trigonal Nb3HfC4 in No. 164 by PBEsol -> shear modulus 179 GPa, Young's modulus 449 GPa
Zn2GeO4 in P4122 by HSE06 -> calculated band gap 3.73 eV; vs expt.: Zn2GeO4 (R-3): band gap = 4.68 eV
orthorhombic In3MgLiP4 in No. 23 by r2SCAN+rVV10 -> volume 23.0 Å³/atom
manganotapiolite (manganese(II) tantalate) by HSE06, on the structure from r2SCAN+U, of the electrons alone, at long wavelengths -> refractive index 2.191, birefringence 0.044; vs expt.: MnTa2O6 (manganotantalite, Pbcn): size of the birefringence = 0.15 (single crystal, at 589 nm)